## alpha-alumina, Pt_Al defect, charge -1, spin 1, about C3 symmetry, nucleus: Pt with 6 O at 2.09 to 2.22 Å, part of the defect and with the most spin
r²SCAN on HSE06 geometries results
remark: transition-metal guests' couplings missed their lab check; much of the isotropic part may be the PAW potential's error; the orbital term is left out, and may be large; in a test radical the isotropic part was over 25% off the all-electron value
isotropic ¹⁹⁵Pt hyperfine coupling constant A_iso: -1204 MHz

## α-cristobalite SiO2(101) with 2.4 OSiMe3 and 2.4 OH per nm², O atom (in a molecule with no bond to the surface; bonded to S; one of 2 alike) of intact adsorbed MeSO3H, coverage 0.61 per nm²
PBEsol ΔSCF on r²SCAN+rVV10 geometries results
remark: not checked against measurements; one of several forms of this termination
ΔBE(O 1s) relative to gas-phase MeSO3H (O bonded to S): -1.26 eV

## decomposition of adsorbed Co(CH2CCH2)(CO) to adsorbed Co(CO) and adsorbed CH2CCH2 on the Co(0001) surface
optB88-vdW//rev-vdW-DF2 results
remark: this method puts whole depositions too far uphill; a ligand is bound by another atom than usual; the program warned about an electronic state
energy change of the surface reaction, each species adsorbed on its own: 0.60 eV

## the reaction Al(dmap)Cl* → AlCl* + dmap* on Al/Cu-terminated θ-CuAl2(101), dmap: 1-dimethylamino-2-propoxide
r²SCAN+rVV10//rev-vdW-DF2 results
remark: the same calculation in rev-vdW-DF2 missed its lab check
intrinsic activation energy of the surface step, from the adsorbed reactant: 1.54 eV

## m-HfO2(-111) surface without adsorbates, band of the antisymmetric Hf-O stretch of O bonded to three Hf (mixed with the skeletal bend at Hf bonded to seven O; one mode per cell) at the reacting site before the step HfCl3* → HfCl2* + Cl* (earlier: HfCl4 dissociates at its bond to Cl), 1.3 nm² surface cell
r²SCAN+rVV10 results
remark: such values missed their lab check in r2SCAN+rVV10
ν̃_harm: 704 cm-1

## bare Au(111), ordered monolayer of the carboxylic acid C12H24O2 (R-COOH → RCOO* + ½ H2, R = undecyl)
optB88-vdW on rev-vdW-DF2 geometries results
remark: not checked against measurements; without the herringbone reconstruction; a small difference, which magnifies errors
grafting energy per additional molecule between grafting densities of 3.92 and 4.58 nm⁻² (negative = favourable): -1.4 eV
grafting energy per additional molecule between grafting densities of 4.58 and 5.49 nm⁻² (negative = favourable): -1.5 eV

## wurtzite ZnO in P63mc, Cu on Zn's site next to a vacancy of Zn, net spin 4 μB at charge +1 and 3 μB at charge 0
DFT-r2SCAN results
remark: the spin is unsure; one charge would lose its carrier to a band; such barriers missed their lab check, and real ones can be far lower
non-radiative electron-capture barrier by Marcus theory, starting from charge state +1: 1.46 eV
classical hole-capture energy barrier from the crossing of the configuration-coordinate curves, initial charge 0: 0.15 eV
non-radiative hole-capture barrier by Marcus theory, starting from charge state 0: 0.14 eV

## amorphous GaZnO_x (Ga/Zn = 2/1), O atom (bonded to 3 Ga; 3.61 Å from the defect) at an O vacancy (charge +2; the missing O was bonded to 2 Ga and 1 Zn; nearest metals Zn at 2.2 Å, Ga at 2.7 Å, Ga at 3.3 Å, Ga at 3.5 Å and Zn at 3.5 Å)
HSE06 on r²SCAN geometries results
remark: such values missed their lab check; a learned potential made the glass
¹⁷O quadrupole coupling constant (C_Q): 6.19 MHz